According to r2SCAN, Al diffusion along the Σ7 (21-30)[0001] symmetric tilt grain boundary in hcp Ru (remark: this method missed its lab check; may depend on the cell's width) has an Em(Al_Ru–V_Ru) along [0001] of 1.82 eV and an Em of the Al interstitial/interstitialcy along [4-510] of 3.39 eV.